When Hf4CrC2N3 in I4mm is calculated with r2SCAN meta-GGA (remark: not the ground state), the net magnetic moment is 0.26 μB per atom.

When F$_6$PtRu in P312 is calculated with optPBE-vdW, the net magnetic moment is 0.00 μB per atom.